Calculated properties

BaZn2Sn2O7 (I4/mmm) / r2SCAN / unsigned quadrupole coupling constant (QCC) of Zn 6.13 MHz / highest Zn NQR frequency 1.84 MHz / electric field gradient V_zz at Sn -4.28 ×10²¹ V/m² / Sn-site field-gradient asymmetry parameter 0.00